DFT results

Formula; Symmetry; Functional; Result
C14H7NaO8; P-1; r2SCAN+rVV10; "elastic constant (C44) 23.0 GPa; elastic constant (C55) 14.9 GPa; elastic constant (C66) 9.4 GPa; elastic constant (C14) 6.8 GPa; elastic constant (C15) -4.5 GPa; elastic constant (C16) -0.8 GPa"
cubic Y6MgS8; Fm-3m; r²SCAN; "plasma frequency 4.72 eV; rms Fermi velocity 9.02 ×10⁵ m/s; resistivity times mean free path 20.3 ×10⁻¹⁶ Ω m²"
tetragonal Sc2CoGaC; P4/mmm; r²SCAN; "permittivity at 633 nm (ε1) 2.7; permittivity at 633 nm (ε2) 20"
AgBi2F8; C2/m; r²SCAN; mean electron effective mass 3.20 m_e
orthorhombic ZnMnAlS4; Imma; r²SCAN; formation energy -1.05 eV/atom
tetragonal HfCrGe; I4/mmm; r²SCAN; "interband ε2 (0.5 eV) 25; interband ε2 (0.75 eV) 31; interband ε2 (1 eV) 29; interband ε2 (1.25 eV) 30; interband ε2 (1.5 eV) 24; interband ε2 (2 eV) 20"
MgAl4VO8; R3m; r2SCAN+U; "field gradient Vzz (Mg) -0.30 ×10²¹ V/m²; field gradient's asymmetry (Mg) 0.00; quadrupole coupling size (Mg) 1.42 MHz; highest NQR line (Mg) 0.427 MHz; field gradient Vzz (V) -1.49 ×10²¹ V/m²; field gradient's asymmetry (V) 0.00"
Sr2CuAu4Al3; P-4m2; r²SCAN; "plasma frequency 4.83 eV; rms Fermi velocity 6.08 ×10⁵ m/s; resistivity times mean free path 14.2 ×10⁻¹⁶ Ω m²; lowest plasma frequency 3.49 eV; highest plasma frequency 5.37 eV; resistivity times mean free path along best axis 11.5 ×10⁻¹⁶ Ω m²"
monoclinic La4GeTe2Se; P2/m; r2SCAN+rVV10; "electrons per atom (filled shells, Se 4p) 4.5; band centre from the Fermi level (filled shells, Se 4p) -4.29 eV"
orthorhombic Sc2Pt2In; Immm; r²SCAN; "reflectance (450 nm) 41 %; reflectance (550 nm) 44 %; reflectance (633 nm) 47 %; reflectance (650 nm) 47 %"
trigonal Zr3RuCu2; P-3m1; r²SCAN; "nearest neighbours (Zr–Cu) 2.79 Å; nearest neighbours (Zr–Ru) 2.81 Å"
tetragonal Sr8Ca; I4/mmm; r²SCAN; "resistivity times mean free path along worst axis 29.8 ×10⁻¹⁶ Ω m²; spin polarisation of current 13 %"
C15H17NO4; P-1; r2SCAN+rVV10; "mean Bader basin volume (C) 9.8 Å³; mean Bader basin volume (H) 5.0 Å³; mean Bader basin volume (O) 15.9 Å³; mean Bader basin volume (N) 13.1 Å³"
MgHgCd2Se4; I-42m; HSE06; calculated band gap 1.61 eV
Heusler Pd2MnSb; -; r²SCAN; "electrons per atom (filled shells, Sb 5p) 3.7; band centre from the Fermi level (filled shells, Sb 5p) -4.34 eV"
tetragonal NbW2Ir3; P4/mmm; r²SCAN; "plasma frequency 7.13 eV; rms Fermi velocity 7.52 ×10⁵ m/s; resistivity times mean free path 7.57 ×10⁻¹⁶ Ω m²; lowest plasma frequency 5.53 eV; highest plasma frequency 7.80 eV; resistivity times mean free path along best axis 6.18 ×10⁻¹⁶ Ω m²"